Simulation summary

compound  theory  remark  result
Cu (111)/Zr-terminated orthorhombic perovskite-type CaZrO₃ (010) interface  r2SCAN+rVV10 with HSE06 band edges  -  n-type Schottky barrier height 2.21 eV
Si covered by Mg₀.₇Hf₀.₃O₁.₃  r2SCAN with hybrid band edges  a learned potential made the glass; this method failed its lab check  CBO (Mg₀.₇Hf₀.₃O₁.₃ relative to Si) 1.671 eV; VBO (Si relative to Mg₀.₇Hf₀.₃O₁.₃) 3.21 eV
monolayer MoTe2 on Co(0001)  r2SCAN+rVV10 with HSE06 band edges  this method failed a lab check: a barrier's change between two contacts, against spectra  n-type Schottky barrier height 0.625 eV; p-type Schottky barrier height 0.751 eV
Ge (001)–Ti₂Cu₃ interface  r2SCAN with HSE06 band edges  this method failed its lab check  n-type Schottky barrier height 0.46 eV; p-type Schottky barrier height 0.19 eV